Hf2Co21B6 (space group Fm-3m) by DFT-r2SCAN => theoretical density 9.45 g/cm^3, decomposition energy (negative if stable) 44 meV atom⁻¹, crystal binding energy relative to isolated atoms 5.36 eV per atom, density of states at the Fermi level 0.95 per eV per atom
PrCuAl3 (space group I4mm) by DFT-r2SCAN => theoretical density 4.96 g/cm^3, decomposition energy (negative if stable) -28 meV atom⁻¹, density of states at the Fermi level 0.25 per eV per atom